Computed values

Formula & Space group & Case & Method & Remark & Result & lab value \\
\hline
Rb2ZnNiCl6 & P-3, No. 147 & substitutional K on the Rb site, 1 of 6 replaced & HSE06 & - & calculated widest gap near the Fermi level 3.678 eV; calculated gap between filled and empty levels 3.678 eV; net spin moment of the cell 6 μB; largest spin moment on one atom 1.607 μB & - \\
MgO & Fm-3m & (001) surface, 17.0 Å film & PW91 & - & ionization potential 5.28 eV & MgO (Fm-3m): ionisation energy = 6.7 eV (MIES) \\
zinc-blende CdO & - & - & HSE06 & - & calculated band gap 1.01 eV & CdO (Fm-3m): optical gap = 2.5 eV \\
bct In & - & - & PBEsol & - & density 7.484 g/cm³; mean distance to the nearest neighbour 3.276 Å & density = 7.31 g/cm³ (face-centred tetragonal, 293 K) \\
ZrMo2N3 (zirconium molybdenum nitride) & #36 & - & LDA & - & calculated band gap 0.00 eV & - \\
ZnBi2O6 (zinc bismuth oxide) & #136 & (0 0 1) slab, d_slab = 5.0 Å & WC & - & electron affinity 6.07 eV & - \\
Li2CrF6 & P42/mnm & (100) surface, 4.6 Å film & PBE+U & - & ionization potential 8.03 eV & - \\
GeSi3 & #44 & - & revPBE & - & volume 21.6 Å³ per atom & - \\
Al4AsP3 & #8 & (0 1 0) slab, d_slab = 5.9 Å & rSCAN & - & ionization potential 5.78 eV & - \\
Au-Ag-In compound Au2Ag7In3 & #38 & - & PBE & - & density of states within about 0.4 eV of the Fermi level 0.252 states/eV per atom & - \\
Ag3Sb & Pmm2 & Zn substituting for Ag (site 2 of 3), under -0.5% of biaxial strain in the (001) plane, 4.17% Zn & PBE+D4 & - & density of states within about 0.4 eV of the Fermi level 0.275 states/eV per atom & - \\
HfSSe & #156 & freestanding sheet, number of layers: 3 & LDA & - & calculated band gap 0.46 eV & - \\
WFeCo2P2 (tungsten iron cobalt phosphide) & #31 & (1 0 0) slab, d_slab = 3.6 Å & PBEsol & - & density of states within about 0.2 eV of the Fermi level 1.011 states/eV per atom; spin polarisation near the Fermi level -32.32 %; largest spin moment on one atom 2.081 μB & - \\
alpha-cristobalite O2Si & #92 & (0 0 1) slab, d_slab = 7.1 Å & LDA & - & calculated band gap 3.44 eV & bulk O2Si (amorphous, fused silica): band gap = 9.0 eV (298 K) \\
NaAlSi & - & (100) film, about 8 Å thick & PBE+D3(BJ) & - & ionization potential 3.31 eV & - \\
Sc5InN6 & P-3m1 & neutral In-on-Sc antisite (site 3 of 3), 36-atom cell, from the pure elements & LDA & doubtful: it includes the strain energy of another functional's geometry & formation energy 4.73 eV & - \\